[r2SCAN+rVV10//rev-vdW-DF2] adsorbed H atom on O-precovered Mo(110), O precoverage 15.2 × 10¹⁴ cm⁻², cell cross-section 1.12 nm^2 (remark: the same calculation in rev-vdW-DF2 missed its lab check on clean surfaces; the surface itself rearranges): formation energy (against H2(g)) = 0.15 eV, change in adsorption energy from the clean surface (positive if weaker) = 0.96 eV
[r2SCAN+rVV10//rev-vdW-DF2] SiH3 adsorbed on Ni/Si-terminated NiSi(111) precovered with 0.6 iPr-dad per nm², 1.54 nm² cell, iPr-dad: 1,4-diisopropyl-1,4-diazabutadiene (remark: the same calculation in rev-vdW-DF2 missed its lab check on clean surfaces): formation energy (against SiH4(g) and H2(g)) = -1.00 eV
[HISS] O_i near the a-Al2O3/a-InGaZnO4 interface, 2.3 Å into the amorphous Al2O3 from interface 1, bonded to 1 Al + 1 In + 1 O at charge +1, bonded to 2 Al + 1 In at charge -2, Fermi level at the VBM of amorphous InGaZnO4, against O2 molecules (remark: one site in one model; not checked against measurements): formation energy (charge +1) = -0.48 eV
[rev-vdW-DF2] CNH* on Al-terminated θ-CuAl2(001) (remark: this method missed its lab check): formation energy (against CH4(g), NH3(g) and H2(g)) = 1.88 eV
[DD-PBE0] oxygen interstitial in a-In2O3, at a site where it rests at charge 0 as a peroxide ion, with O bonded to In at 2.15 Å, In at 2.40 Å, and O bonded to In at 2.20 Å, In at 2.23 Å, In at 2.26 Å, Fermi level at the conduction band minimum, against ½O2 (remark: a learned potential made the glass; not checked against measurements, and a related check on crystals missed; one site in one model): formation energy (charge 0) = 0.99 eV, formation energy (charge -2) = -0.36 eV
[HSE] N_O in low-density a-InGaZnO4 (5.53 g/cm³), O site originally coordinated by Zn (1.98 Å) and three In (2.15, 2.40, 2.40 Å), EF at the CBM, referenced to ½N2 and ½O2 (remark: a learned potential made the glass; not checked against measurements, and a related check on crystals missed; one site in one model): formation energy (charge +1) = 4.65 eV, formation energy (charge -1) = 3.94 eV
[HSE] N vacancy in the near-interface region of Si3N4 on polar-face GaN, 6.0 Å into the GaN from interface 2, the N face, (000-1), of GaN against Si3N4, at a site bonded to 4 Ga, Fermi level at the VBM of GaN, against N2 molecules (remark: one site in one model; not checked against measurements): formation energy (charge +3) = 0.43 eV, formation energy (charge +2) = 0.77 eV, formation energy (charge +1) = 1.07 eV, formation energy (charge 0) = 4.16 eV, formation energy (charge -1) = 7.35 eV
[DD-PBE0] interstitial O in amorphous In-Ga-Zn oxide (In:Ga:Zn = 2:1:3), at a site where it rests at charge 0 as a peroxide ion, with O bonded to Zn at 1.90 Å, Zn at 2.05 Å, and O bonded to Zn at 2.08 Å, Zn at 2.12 Å, In at 2.14 Å, Fermi level at the conduction band minimum, against ½O2 (remark: a learned potential made the glass; not checked against measurements, and a related check on crystals missed; a single hole may be bound too weakly; one site in one model): formation energy (charge -1) = -0.33 eV
[optB88-vdW//rev-vdW-DF2] SiF2CH3 on the Si-terminated (111) surface of CoSi2 (remark: the same calculation in rev-vdW-DF2 missed its lab check): formation energy (against CH4(g), SiH4(g), HF(g) and H2(g)) = -3.29 eV
[HSE] fluorine substituting for oxygen in amorphous gallium zinc oxide with Ga:Zn = 1:5, O site originally coordinated by two Ga (1.82, 1.84 Å) and one Zn (1.98 Å), Fermi level at the CBM, referenced to ½F2 and ½O2 (remark: a learned potential made the glass; not checked against measurements; one site in one model): formation energy (charge +1) = -0.22 eV
[rev-vdW-DF2] Ru(cyclo[CH2CHCHCHCHCH])(cymene) adsorbed on Ru(10-11), cymene: p-cymene (remark: this method missed its lab check): formation energy (against Ru(s), CH4(g) and H2(g)) = 11.05 eV
[RPBE//rev-vdW-DF2] CH2CCC adsorbed on the (010) surface of ScSi with mixed Sc/Si termination (lattice parameters c < a < b) (remark: the same calculation in rev-vdW-DF2 missed its lab check): formation energy (against CH4(g) and H2(g)) = 6.59 eV
[rev-vdW-DF2] Cu(vtms) adsorbed on Cu(111), vtms: vinyltrimethylsilane, SiC5H12 (remark: this method missed its lab check): formation energy (against Cu(s), CH4(g), SiH4(g) and H2(g)) = 2.63 eV
[r2SCAN+rVV10//rev-vdW-DF2] atomic N adsorbed on Si-terminated C54-TiSi2(111) (remark: the same calculation in rev-vdW-DF2 missed its lab check): formation energy (against NH3(g) and H2(g)) = -0.26 eV
[HISS] nitrogen substituting for oxygen in amorphous indium zinc oxide with In:Zn = 1:3, O site, host d(O–In) = 2.08, 2.11, 2.35 Å and d(O–Zn) = 2.15 Å, EF = E_CBM, μ = ½E(N2) and ½E(O2) (remark: a learned potential made the glass; not checked against measurements, and a related check on crystals missed; one site in one model): formation energy (charge +1) = 4.52 eV, formation energy (charge -1) = 3.84 eV
[r2SCAN+rVV10//rev-vdW-DF2] CH3CCHC(CH3)O on Al/Ir-terminated IrAl(110) (remark: the same calculation in rev-vdW-DF2 missed its lab check): formation energy (against CH4(g), H2O(g) and H2(g)) = 4.43 eV